First-principles data

* InAsSe(001) slab (Pnma, No. 62): r2SCAN+rVV10 semi-local DFT electron affinity (EA) 4.39 eV, ionization potential (semilocal DFT) 5.27 eV
* SnFeAg2Se4 (Pmn21, No. 31): r2SCAN bulk modulus 51 GPa
* Au2GeO3 (P212121, No. 19): r2SCAN formation enthalpy -0.7 eV/atom
* ordered InAs0.2P0.8 (I-4, No. 82): the study of doping limits (r2SCAN+rVV10, against HSE06's band edges) p-type pinning level E_pin − E_VBM -0.45 eV, n-type pinning energy below the CBM -0.911 eV
* ZnBeGe2As4 (I-4, No. 82): r2SCAN density ρ 5.10 g/cm³, energy above the convex hull of competing phases 9 meV per atom, crystal binding energy relative to isolated atoms 3.29 eV/atom
* ordered In0.125Ga0.875N(010) slab (Cm, No. 8): r2SCAN surface energy σ 2.3 J m-2
* IrFe2(010) slab (Cmcm, No. 63): r2SCAN r2SCAN-calculated oxygen adsorption energy ΔE_O -0.04 eV, r2SCAN-calculated nitrogen adsorption energy ΔE_N -0.19 eV, r2SCAN adsorption energy of N relative to that of O -0.151 eV
* VAu5 (C2/m): r2SCAN bulk modulus 145 GPa
* Ag2CrO2 (P-3m1), (01-11) surface: r2SCAN r2SCAN E_ads(CH4, molecular) -0.14 eV
* MgPbI4 (P2/m, No. 10): r2SCAN+rVV10 shear modulus G 9 GPa, Young's modulus E 22 GPa
* NiCd7Hg8O16 (C2/m, No. 12): HSE06 highest magnetic moment on any atom 1.73 μ_B, magnetic polarization J 0.05 T
* CsNbN2 (Fd-3m): DD-r2SCANH with spin-orbit coupling computed electronic band gap 2.9 eV
* AgSr (P63/mmc, No. 194): r2SCAN+rVV10 bulk modulus 24 GPa
* Be15TlGe16P32 (P-4): r2SCAN volume 18 A^3/atom
* Ga2NiDy(010) slab (Cmcm, No. 63): RPBE RPBE adsorption energy of H -0.23 eV, RPBE adsorption energy of S -2.11 eV, ΔE_H* − ΔE_S* (RPBE) 1.88 eV
* AlGaS3 (Cc, No. 9), start: r²SCAN: G0W0@r2SCAN minimum direct gap from r²SCAN-based G₀W₀ 3.94 eV, r2SCAN-based G0W0 direct–fundamental gap difference 0.00 eV